hexagonal AuEuSb in P6<sub>3</sub>/mmc, (10-10) surface, terminated by Au (out of AuSb) over Sb (out of AuSb) and 2 Eu
functional: r2SCAN+rVV10
azimuthally averaged tensile surface stress: -0.6 N/m

tetragonal Al<sub>2</sub>ZnY<sub>3</sub> in P4/mmm, (103) surface, terminated by Al2ZnY3 over Al2ZnY3
functional: r²SCAN
azimuthally averaged tensile surface stress: 1.1 N/m

monoclinic WGaSr<sub>2</sub>O<sub>6</sub> in P2<sub>1</sub>/c, (10-2) surface, terminated by half a layer of Ga over O
functional: r2SCAN+U
azimuthally averaged tensile surface stress: 0.3 N/m

Nb4GaC3 in P63/mmc, (10-10) surface, ending in Ga (out of Nb2GaC2) over 2 Nb (out of Nb4C2), 2 C (out of Nb2GaC2), Nb2Ga (out of Nb2GaC2), Nb2C2 (out of Nb4C2), Nb2C2 (out of Nb2GaC2) and Nb2GaC2
functional: r²SCAN
azimuthally averaged tensile surface stress: 3.8 N/m

monoclinic AuPO<sub>4</sub> in C2/c, (110) surface, terminated by half a layer of Au over 2 O
functional: r²SCAN
azimuthally averaged tensile surface stress: -0.7 N/m

BaIrZnGa2 in P4/mmm, (100) surface, ending in half a plane of BaGa over IrZnGa
functional: r²SCAN
azimuthally averaged tensile surface stress: 1.6 N/m

D023 InPd<sub>3</sub>, (114) surface, terminated by InPd3 over InPd3
functional: r²SCAN
azimuthally averaged tensile surface stress: 2.0 N/m

C15 Rh<sub>2</sub>Eu, (100) surface, terminated by half a layer of Rh over Eu
functional: r²SCAN
azimuthally averaged tensile surface stress: 1.8 N/m